DFT results

ordered Mg0.5Cd0.5O in R-3m, No. 166, neutral oxygen-site vacancy, under oxygen-rich conditions; r²SCAN; formation energy 4.32 eV
Ba3MgO in Pm-3m; r²SCAN; largest atomic moment 0.29 μB; magnetisation 0.00 T; size of the spin polarisation at Fermi level 0.00 %; lead of parallel spins over the best other order -19 meV per magnetic atom
La2SbH3 in C2/m, No. 12; HSE06 with spin-orbit coupling; theoretical band gap 1.05 eV
Ni7Mg24LiO32 in P4/mmm, No. 123; r2SCAN+U; shear modulus 127 GPa; Young's modulus 305 GPa